rearranged bare (0001)-oriented beta-Si₃N₄ surface that has adsorbed 9.3 × 10¹⁴ HF molecules/cm², reaction HF(g) → HF(surface, split or whole), 1.50 nm² cell by HSE06//r2SCAN+rVV10 (remark: not checked against measurements; a rebuilt layer, which a real surface needn't reach; its edge-sharing tetrahedra may be unusually reactive) → mean energy of reaction for building up this coverage from zero -2.85 eV, interval-averaged reaction energy (coverage from 6.0/nm² to the current coverage) -0.88 eV
originally adsorbate-free Si(100) with buckled dimer rows in p(2×2) order, with 3.4 S nm⁻² added by adsorption, reaction S(g) → S(surface), 1.18 nm² cell by r2SCAN+rVV10 (remark: this method missed its lab check on metals; a rebuilt layer, which a real surface needn't reach) → mean energy of reaction for building up this coverage from zero -4.89 eV
bare Pd(111) following bromine adsorption, 7.6 × 10¹⁴ cm⁻² Br added, reaction HBr(g) → Br(surface) + 1/2 H2(g), 0.79 nm² cell by rev-vdW-DF2//r2SCAN+rVV10 (remark: r2SCAN+rVV10 missed its lab check; a rebuilt layer, which a real surface needn't reach; its electronic state is in doubt; r2SCAN+rVV10's magnetism here may be an artefact) → mean energy of reaction for building up this coverage from zero -0.91 eV
initially bare 4H-SiC(11-20) after adsorption of 7.5 Cl per nm², reaction Cl(g) → Cl(surface), 1.07 nm² cell by RPBE//r2SCAN+rVV10 (remark: r2SCAN+rVV10 missed its lab check on metals) → mean energy of reaction for building up this coverage from zero -2.98 eV
bare ZrO₂(001) (monoclinic, rearranged, 2.8 HBr adsorbed per nm²), reaction HBr(g) → HBr(surface, split or whole), 1.07 nm² cell by RPBE//r2SCAN+rVV10 (remark: not checked against measurements; a rebuilt layer, which a real surface needn't reach) → mean energy of reaction for building up this coverage from zero -1.15 eV, interval-averaged reaction energy (coverage from 0.9/nm² to the current coverage) -0.81 eV
Ge(111), each top Ge atom capped by one H, after adsorption of 6.4 H nm⁻², reaction H(g) → H(surface), 1.25 nm² cell by r2SCAN+rVV10 (remark: this method missed its lab check on metals; a rebuilt layer, which a real surface needn't reach) → mean energy of reaction for building up this coverage from zero -2.12 eV
initially bare Mo(211), after adsorbing 2.1 Br per nm², reaction HBr(g) → Br(surface) + 1/2 H2(g), 0.97 nm² cell by RPBE//r2SCAN+rVV10 (remark: r2SCAN+rVV10 missed its lab check; its electronic state is in doubt; r2SCAN+rVV10's magnetism here may be an artefact) → mean energy of reaction for building up this coverage from zero -2.23 eV
α-quartz SiO2(10-10) with 7.6 vicinal silanols per nm², after replacing 7.6 OH per nm² by F, reaction OH(surface) + 1/2 F2(g) → F(surface) + 1/2 O2(g) + 1/2 H2(g), 1.31 nm² cell by r2SCAN+rVV10 (remark: not checked against measurements) → mean energy of reaction for building up this coverage from zero -0.57 eV
tetragonal SrTiO₃(001), SrO-ended, hydroxylated and restructured, bearing OH bridged between two Sr as well as lattice OH, with 5.0 OH nm⁻² replaced by Cl, reaction OH(surface) + HCl(g) → Cl(surface) + H2O(g), 1.21 nm² cell by RPBE//r2SCAN+rVV10 (remark: not checked against measurements; a rebuilt layer, which a real surface needn't reach) → mean energy of reaction for building up this coverage from zero -0.85 eV, interval-averaged reaction energy (coverage from 3.3/nm² to the current coverage) -0.76 eV
initially bare Ir(100), after adsorbing 3.4 F per nm², reaction F(g) → F(surface), 1.18 nm² cell by RPBE//r2SCAN+rVV10 (remark: r2SCAN+rVV10 missed its lab check) → mean energy of reaction for building up this coverage from zero -3.36 eV
GaN(10-10), with one OH on each top Ga and one H on each top N, after adsorbing 1.0 HCl per nm², reaction HCl(g) → HCl(surface, split or whole), 0.99 nm² cell by RPBE//r2SCAN+rVV10 (remark: not checked against measurements; a rebuilt layer, which a real surface needn't reach) → mean energy of reaction for building up this coverage from zero -1.16 eV
initially bare hexagonal La2O3(0001), after replacing 7.5 O per nm² by 2 F each, reaction O(surface) + F2(g) → 2 F(surface) + 1/2 O2(g), 1.20 nm² cell by HSE06//r2SCAN+rVV10 (remark: not checked against measurements; a rebuilt layer, which a real surface needn't reach) → mean energy of reaction for building up this coverage from zero -6.50 eV
bare Nb(110) following iodine adsorption, 1.1 × 10¹⁴ cm⁻² I added, reaction I(g) → I(surface), 0.92 nm² cell by rev-vdW-DF2//r2SCAN+rVV10 (remark: r2SCAN+rVV10 missed its lab check) → mean energy of reaction for building up this coverage from zero -4.05 eV
1.6 H atoms nm⁻² on initially bare Si₀.₅Ge₀.₅(100) with p(2×2) buckled dimers, reaction H(g) → H(surface), 1.23 nm² cell by RPBE//r2SCAN+rVV10 (remark: r2SCAN+rVV10 missed its lab check on metals; one random arrangement of the alloy) → mean energy of reaction for building up this coverage from zero -2.83 eV